Computed values

With r²SCAN molecular dynamics, we obtain for the recoil ejection of MoCl2 from the surface of MoS2 monolayer with S partially exchanged for Cl (2.9 × 10¹⁴ cm⁻²) (outward-normal kick to the whole MoCl2 group incl. shared ligands, 4 Mo-S and 4 Cl-Mo bonds to the surface, Mo 1.90 Å below the highest atom, 1.40 nm² cell, 0 K, one trajectory, 13.12 eV recoil) a Δz(MoCl2, t = 159.54 fs) of 3.55 Å, a Δz(MoCl2, t = 199.58 fs) of 4.04 Å, a Δz(MoCl2, t = 242.05 fs) of 4.50 Å and a Δz(MoCl2, t = 297.26 fs) of 5.03 Å.